[Hf(H3SiO4)2(OH)3(H2O)]− in water (octahedral, singlet, ligand bound by 2 O, protonated at O ×6; ligand, in any protonation state: silicate) was studied in B3LYP-D4/C-PCM with no outer waters, where its shortest Hf–O bond distance to the ligand equals 2.049 Å, its d_max(Hf–O_L) equals 2.088 Å, its length of the shortest Hf–OH bond equals 2.050 Å, its maximum Hf–OH bond distance equals 2.104 Å and its Hf–OH2 bond length equals 2.318 Å.